wurtzite ZnO (P63mc), N on O's site next to a vacancy of Zn, net spin 0 μB at charge +3 and 1 μB at charge +2, in a metastable form at charge +2 by HISS (remark: it has rearranged away from the named sites; the same atoms are lower as another defect; one charge is never the lowest (negative U)) => ΔQ in the one-dimensional configuration coordinate diagram (+3/+2) 3.92 amu^½ Å, maximum displacement of any atom between the q = +3 and q = +2 geometries 0.27 Å
amorphous 1:1:4 indium-gallium-zinc oxide, O atom (bonded to 1 Ga and 2 Zn; 2.70 Å from the defect) at interstitial H (charge -1; as H on metal; nearest metals Zn at 1.6 Å, Zn at 1.7 Å, In at 2.9 Å, In at 2.9 Å and Zn at 3.0 Å) by HSE06 on r²SCAN geometries (remark: such values missed their lab check; a learned potential made the glass; usually not the lowest form at this charge) => oxygen-17 quadrupolar coupling C_Q 4.45 MHz
unsupported (011) nanosheet comprising 8 cationic layers of orthorhombic Pca21-Hf₀.₅Zr₀.₅O₂, polar axis c, Hf and Zr in alternate planes, with 1 × (O replaced by N on the positive face and H⁺ added on the negative face) per 37 Å² cell by r²SCAN+rVV10 (remark: not checked against measurements; the bare film is only metastable) => energy change relative to the clean slab per surface charge pair added, with NH₃ uptake and H₂O release (negative if favourable) 0.417 eV
monoclinic indium gallium zinc oxide (InGaZnO₄) (P2/m), N atom occupying an O lattice site complexed with a Sn atom occupying an In lattice site (N_O–Sn_In), cation-ordered cell, In site with 6 O neighbours (mean In–O 2.19 Å), O site with 1 Ga + 3 In neighbours (mean 2.15 Å), total moment 1 μB at q = +3 and 2 μB at q = +2, metastable configuration at q = +2 by DD-r²SCAN (remark: it has rearranged away from the named sites; one charge is never the lowest (negative U); the pair isn't bound at some charges; one vibration describes it poorly; such values missed their lab check) => mean number of phonons emitted (Huang–Rhys factor) on relaxing in charge state +3 from the charge +2 geometry 59, 1D effective phonon energy ħΩ, charge +3, +3/+2 CCD 22 meV, 1D effective phonon energy ħΩ, charge +2, +3/+2 CCD 19 meV, emission bandwidth at 0 K for hole capture by a center of charge +2 0.42 eV
conversion of adsorbed HCHO to adsorbed CH₂ plus adsorbed oxygen on Rh(111) covered beforehand by 1.3 hfac per nm², 1.57 nm² cell, hfac: hexafluoroacetylacetonate by r²SCAN+rVV10//rev-vdW-DF2 (remark: not checked against measurements; the slab's lower magnetic state isn't used) => reaction energy for separately adsorbed reactants and products -0.30 eV
reaction HfCp2N* → HfCpN* + (Cp)* on Hf/N-terminated HfN(100) by r²SCAN+rVV10//rev-vdW-DF2 (remark: this method puts whole depositions too far uphill; an adsorbate's ring lies on the surface, and has nearly left its metal) => reaction energy for separately adsorbed reactants and products 0.09 eV
[Ga(C₅H₇NO₄)(H₂O)₃]⁺ in aqueous solution, octahedral, singlet, ligand bound by 1 amine N and 2 carboxyl O; ligand, in any protonation state: L-glutamate by B3LYP-D4/C-PCM with 12 explicit outer waters => average bond distance between Ga and the carboxyl O of the ligand 1.982 Å, avg. d(Ga–N_amine) 2.060 Å, average gallium–water bond length 2.013 Å, number of H-bonds donated by the solute to the outer waters 6, number of H-bonds accepted by the solute from the outer waters 5
aqueous conversion of [Ce(NCS)(H2O)7]²⁺ (dodecahedral, doublet, ligand bound by 1 N) to [Ce(NCS)(H2O)6]²⁺ (capped trigonal prismatic, doublet, ligand bound by 1 N), balanced by liquid water; ligand, in any protonation state: thiocyanate by PBE0-D3(BJ)/SMD//B3LYP-D4 with no outer waters (remark: not checked against measurements) => standard Gibbs free energy change at 25 °C 6.5 kJ mol⁻¹
cubic Sc2O3 (Ia-3), vacancy of Sc, on the Sc site with 6 O neighbours at a mean 2.12 Å, net spin 1 μB at charge -2 and 0 μB at charge -3 by r²SCAN (remark: one charge is never the lowest (negative U); such values missed their lab check) => 1D effective phonon energy ħΩ, charge -2, -2/-3 CCD 40 meV, reorganization energy in charge state -3, from the optimized geometry of charge state -2 1.07 eV, mean number of phonons emitted (Huang–Rhys factor) on relaxing in charge state -3 from the charge -2 geometry 18, 1D effective phonon energy ħΩ, charge -3, -2/-3 CCD 52 meV, full width at half maximum of the emission band at 0 K for electron capture at charge -2 0.62 eV
gas-phase dissociative electron attachment e⁻ + MoCl(NCMe)2 → Mo(NCMe)2⁻ + Cl, NCMe: acetonitrile by ωB97M-V//ωB97X-D3(BJ) (remark: not checked against measurements) => 0 K thermochemical threshold energy 3.39 eV
α-cristobalite SiO₂(101) with a single-silanol density of 4.9 nm⁻², reaction O-GeF3* + H2O → O-GeF2(OH)* + HF (co-reactant's ligand exchange; following O-H* + GeF4 → O-GeF3* + HF; the grafted Ge is bonded to one O of the surface), 1.63 nm² supercell by transition-state theory on HSE06-D3(BJ)//r²SCAN+rVV10 with a ωB97M-V cluster correction (remark: r2SCAN+rVV10 missed its lab check on barriers; a higher saddle may lie on the way; the products lie above the transition state) => log10 of the rate constant (s⁻¹) for reaction from the adsorbed state at 300 °C 8.7, log10 of the rate constant (s⁻¹) for reaction from the adsorbed state at 400 °C 9.2
substitutional Rh on the Pt site adjacent to a Se vacancy in freestanding single-layer 1T-PtSe₂ by r²SCAN+rVV10 (remark: such values missed their lab check) => charge-state transition level (1+/0) referenced to the VBM 0.03 eV, charge-state transition level (1+/0) under the CBM 1.55 eV, (+1/0) charge transition level relative to the vacuum level -5.92 eV, charge-state transition level (0/1−) referenced to the VBM 0.96 eV, charge-state transition level (0/1−) under the CBM 0.61 eV, (0/-1) charge transition level relative to the vacuum level -4.99 eV